Formula  Symmetry  Case  Functional  Result
zinc-blende SiGe  F-43m  +2% uniaxial strain along [111], other dimensions held  Tersoff (force field)  lowest optical phonon at the zone centre (negative if imaginary) 427.3 cm⁻¹
ordered GaSe0.25S0.75  #164  P-3m1 order with 17% unlike pairs  PBE+D3(BJ)  mean electron mass 0.19 m_e
TiSTe  -  two-dimensional crystal, +1% uniaxial strain along a shortest lattice vector  r²SCAN+SOC  energy relative to the unstrained cell 0.650 meV/atom; uniaxial stress, positive in tension 0.602 N/m
FeSb3  Im-3  -0.8% uniaxial strain along [111]  MACE-MPA-0 (machine-learned potential)  energy relative to the unstrained cell 0.473 meV/atom; uniaxial stress, positive in tension -0.783 GPa